Simulation summary

crystal, space group, expt., method, result
LiFeP₂O₇, P1̄, -, r2SCAN, density 3.12 g/cm³; energy above competing phases 46 meV/atom; cohesive energy 5.24 eV/atom
Ca₃MoO₅ (calcium molybdenum oxide), P2₁, -, r2SCAN, density 3.93 g/cm³; energy above competing phases 122 meV/atom; cohesive energy 5.68 eV/atom
Ag₂CuPO₄, P2₁/c, -, r2SCAN+rVV10, density 6.29 g/cm³; energy above competing phases 78 meV/atom; cohesive energy 4.44 eV/atom
Ti₂CoPd₅ intermetallic, I4/mmm, -, r2SCAN, density 9.95 g/cm³; energy above competing phases 59 meV/atom; cohesive energy 4.85 eV/atom; states at Fermi level 0.39 per eV per atom
GeMoSe₅, P1, -, r2SCAN+rVV10, density 4.97 g/cm³; energy above competing phases 56 meV/atom; cohesive energy 3.76 eV/atom
SrTi₂H₆ (strontium titanium hydride), P2₁/c, -, r2SCAN, density 3.46 g/cm³; energy above competing phases 54 meV/atom; cohesive energy 3.33 eV/atom; states at Fermi level 0.27 per eV per atom
Ga₇B₃ (gallium boride), C2/m, -, r2SCAN, density 5.28 g/cm³; energy above competing phases 127 meV/atom; cohesive energy 3.72 eV/atom; states at Fermi level 0.19 per eV per atom
Fe3O4, P41, "Fe3O4 (cubic, Fd-3m): density 5.17 g/cm³ (298 K)", r2SCAN+U, density 5.11 g/cm³; energy above competing phases -33 meV/atom
In₂SnO₄ (indium tin oxide), P2₁/c, -, r2SCAN+rVV10, density 6.08 g/cm³; energy above competing phases 164 meV/atom; cohesive energy 4.50 eV/atom
TiCo3, I4/mmm, -, r2SCAN, density 7.88 g/cm³; energy above competing phases 75 meV/atom; cohesive energy 4.85 eV/atom; states at Fermi level 0.82 per eV per atom
CuWO3(NO3), P21, -, r2SCAN+rVV10, density 5.06 g/cm³; energy above competing phases 135 meV/atom; cohesive energy 5.00 eV/atom; states at Fermi level 0.06 per eV per atom
BaLa₃As₃S, P4/mmm, -, r2SCAN, density 5.50 g/cm³; energy above competing phases 42 meV/atom; cohesive energy 5.12 eV/atom
Al₂SiO₅, C2/m, Al2SiO5 (γ): density 3.18 g/cm³, r2SCAN, density 3.63 g/cm³; energy above competing phases 159 meV/atom; cohesive energy 6.30 eV/atom
CSb₃, C2/m, -, r2SCAN+rVV10, density 5.42 g/cm³; energy above competing phases 470 meV/atom; cohesive energy 3.55 eV/atom; states at Fermi level 0.05 per eV per atom
Zn₂MoO₅ (zinc molybdenum oxide), C2, -, r2SCAN, density 5.64 g/cm³; energy above competing phases 52 meV/atom; cohesive energy 4.69 eV/atom
UReO₆ (uranium rhenium oxide), R32, -, r2SCAN+rVV10, density 7.66 g/cm³; energy above competing phases 32 meV/atom; cohesive energy 6.36 eV/atom; states at Fermi level 0.11 per eV per atom